The reaction Si-H + H2 → Si-H + H2 of one molecule with one Si-H bond in amorphous H₁₂Si₁₀₈ (a-Si:H, 10 at.% H) (at one 1.5 Å bond picked for a low product, with the attacked Si bonded to 1 H and 3 Si, and the leaving H to 1 Si) was studied in rev-vdW-DF2 on r²SCAN+rVV10 geometries (remark: not checked against measurements; a learned potential made the glass; some cells of the glass have a lower form; counted from a lower form of the glass), where its ΔE(free molecule + empty glass → pre-reaction complex) equals -0.15 eV.

The reaction Si-CH3 + HCl → Si-Cl + CH4 of one molecule with one Si-CH3 bond in hydrogenated amorphous silicon-carbon alloy (a-SiC:H) with 42 at.% H (model composition Si₄₀C₄₄H₆₀) (at one 1.87 Å bond picked for a low transition state, with the attacked Si bonded to 1 H and 3 C, and the leaving C to 3 H and 1 Si at angles of 107°, 112° and 114° to the bond) was studied in r²SCAN+rVV10 (remark: not checked against measurements; the glass is a bond-switching model), where its ΔE(free molecule + empty glass → pre-reaction complex) equals -0.06 eV.

The reaction Si-N + NH3 → Si-NH2 + H-N of one molecule with one Si-N bond in amorphous Si2N2O (at one 1.76 Å bond picked for a low transition state, with the attacked Si bonded to 2 O and 2 N, and the leaving N to 3 Si at angles of 116° and 130° to the bond) was studied in r²SCAN on r²SCAN+rVV10 geometries (remark: not checked against measurements; a learned potential made the glass), where its ΔE(free molecule + empty glass → pre-reaction complex) equals 0.15 eV.

The reaction Si-CH3 + HF → Si-F + CH4 of one molecule with one Si-CH3 bond in porous organosilicate glass (SiCOH) with a CH3:Si ratio of 2:3 (Si₂₇C₁₈O₄₅H₅₄ model) (at one 1.84 Å bond picked for a low transition state, with the attacked Si bonded to O at 1.62, O at 1.62, O at 1.63 and C at 1.84 Å, and the leaving C to H at 1.09, H at 1.09, H at 1.10 and Si at 1.84 Å at angles of 110°, 111° and 111° to the bond) was studied in r²SCAN+rVV10 (remark: not checked against measurements; the glass is a bond-switching model), where its ΔE(free molecule + empty glass → pre-reaction complex) equals -0.46 eV.

Within rev-vdW-DF2 on r²SCAN+rVV10 geometries, the reaction B-N + H2O → B-OH + H-N of one molecule with one B-N bond in non-crystalline SiBCN with 8 atom % H (represented by Si₂₈B₂₄N₅₄C₈H₁₀) (at one 1.45 Å bond picked for a low transition state, with the attacked B bonded to 3 N, and the leaving N to 1 H and 2 B at angles of 104° and 118° to the bond) (remark: not checked against measurements; the glass is a bond-switching model; other bonds change too; this glass's gap and easiest reactions may be those of defects) is found to have a ΔE(free molecule + empty glass → pre-reaction complex) of -1.05 eV.

Within r²SCAN on r²SCAN+rVV10 geometries, the reaction Si-H + H2O → Si-OH + H2 of one molecule with one Si-H bond in amorphous SiCN:H dielectric whose H atomic fraction is 39% (represented by Si₃₆N₂₂C₂₈H₅₄) (at one 1.5 Å bond picked for a low transition state, with the attacked Si bonded to 1 H, 1 N and 2 C, and the leaving H to 1 Si) (remark: not checked against measurements; the glass is a bond-switching model) is found to have a ΔE(free molecule + empty glass → pre-reaction complex) of -0.31 eV.

Within r²SCAN on r²SCAN+rVV10 geometries, the reaction B-O + NH3 → B-NH2 + H-O of one molecule with one B-O bond in Si₂₈B₆P₄O₇₅ model of BPSG with three B and two P for every 14 Si (at one 1.37 Å bond picked as typical, with the attacked B bonded to 3 O, and the leaving O to 1 B and 1 Si at an angle of 138° to the bond) (remark: not checked against measurements; the glass is a bond-switching model) is found to have a ΔE(free molecule + empty glass → pre-reaction complex) of -0.46 eV.

The reaction P-O + HCl → P-Cl + H-O of one molecule with one P-O bond in phosphosilicate glass with one P to eight Si (modelled as Si32P4O74) (at one 1.58 Å bond picked for a low product, with the attacked P bonded to 4 O, and the leaving O to 1 P and 1 Si at an angle of 143° to the bond) was studied in r²SCAN+rVV10 (remark: not checked against measurements; the glass is a bond-switching model), where its ΔE(free molecule + empty glass → pre-reaction complex) equals -0.18 eV.

Within rev-vdW-DF2 on r²SCAN+rVV10 geometries, the reaction Si-H + HBr → Si-Br + H2 of one molecule with one Si-H bond in hydrogenated silicon nitride glass (SiN:H, H atomic fraction 20%) represented by Si₄₄N₆₂H₂₆ (at one 1.48 Å bond picked for a low product, with the attacked Si bonded to 1 H and 3 N, and the leaving H to 1 Si) (remark: not checked against measurements; the glass is a bond-switching model) is found to have a ΔE(free molecule + empty glass → pre-reaction complex) of -0.74 eV.

The reaction Si-O + HF → Si-F + H-O of one molecule with one Si-O bond in non-crystalline SiOCN with 11 atom % H (represented by Si₄₀O₄₀N₁₈C₁₀H₁₄) (at one 1.63 Å bond picked for a low transition state, with the attacked Si bonded to 4 O, and the leaving O to 2 Si at an angle of 144° to the bond) was studied in PBE0-D3(BJ) on r²SCAN+rVV10 geometries (remark: not checked against measurements; the glass is a bond-switching model), where its ΔE(free molecule + empty glass → pre-reaction complex) equals -0.51 eV.

Within PBE0-D3(BJ) on r²SCAN+rVV10 geometries, the reaction Si-O + NH3 → Si-NH2 + H-O of one molecule with one Si-O bond in F-doped silicon oxide (SiOF) with 7 at.% F (amorphous Si₃₆F₈O₆₈ model) (at one 1.63 Å bond picked for a low transition state and for a low product, with the attacked Si bonded to 4 O, and the leaving O to 2 Si at an angle of 123° to the bond) (remark: not checked against measurements; the glass is a bond-switching model; other bonds change too) is found to have a ΔE(free molecule + empty glass → pre-reaction complex) of -0.42 eV.

Within rev-vdW-DF2 on r²SCAN+rVV10 geometries, the reaction Si-O + HF → Si-F + H-O of one molecule with one Si-O bond in amorphous Si₄₀O₇₀ cell representing SiOₓ at x = 1.75 (at one 1.63 Å bond picked for a low transition state, with the attacked Si bonded to 4 O, and the leaving O to 2 Si at an angle of 119° to the bond) (remark: not checked against measurements; the glass is a bond-switching model) is found to have a ΔE(free molecule + empty glass → pre-reaction complex) of -0.24 eV.

Within PBE0-D3(BJ) on r²SCAN+rVV10 geometries, the reaction Si-O + H2O → Si-OH + H-O of one molecule with one Si-O bond in amorphous SiO2 of ordinary density, built by bond switching (at one 1.62 Å bond picked for a low transition state, with the attacked Si bonded to 4 O, and the leaving O to 2 Si at an angle of 122° to the bond) (remark: not checked against measurements; the glass is a bond-switching model) is found to have a ΔE(free molecule + empty glass → pre-reaction complex) of -0.53 eV.

Within r²SCAN on r²SCAN+rVV10 geometries, the reaction Si-O + HCl → Si-Cl + H-O of one molecule with one Si-O bond in amorphous organosilicate dielectric (SiCOH) averaging 0.33 methyl groups per silicon atom (simulated as Si₃₀C₁₀O₅₅H₃₀) (at one 1.63 Å bond picked as typical, with the attacked Si bonded to 3 O and 1 C, and the leaving O to 2 Si at an angle of 144° to the bond) (remark: not checked against measurements; the glass is a bond-switching model) is found to have a ΔE(free molecule + empty glass → pre-reaction complex) of 0.51 eV.

The reaction Si-O + NH3 → Si-NH2 + H-O of one molecule with one Si-O bond in organosilicate glass (SiCOH) with 25% of the bridging O atoms replaced by CH₂ (Si₃₂C₁₆O₄₈H₃₂ supercell) (at one 1.62 Å bond picked for a low product, with the attacked Si bonded to 4 O, and the leaving O to 2 Si at an angle of 131° to the bond) was studied in r²SCAN+rVV10 (remark: not checked against measurements; the glass is a bond-switching model), where its ΔE(free molecule + empty glass → pre-reaction complex) equals -0.48 eV.

The reaction Zr-O + H2O → Zr-OH + H-O of one molecule with one Zr-O bond in ZrSiO₄ (amorphous) (at one 1.99 Å bond picked as typical, with the attacked Zr bonded to 8 O, and the leaving O to 1 Si and 1 Zr at an angle of 160° to the bond) was studied in r²SCAN+rVV10 (remark: not checked against measurements; a learned potential made the glass; other bonds change too; the search is unsure in glasses with a metal), where its ΔE(free molecule + empty glass → pre-reaction complex) equals -0.98 eV.